Crystal & Symmetry & Functional & Remark & Average DOS within approximately ±0.4 eV of the Fermi level [states/eV per atom] \\
\hline
TiNbSi4 & F222 & optB88-vdW & - & 0.292 \\
cubic Sc$_{4}$Ge$_{3}$ & I$\bar{4}$3d, no. 220 & LAK & doubtful: the average over energy may be far from the value at the Fermi level itself, and can even change the other way & 0.456 \\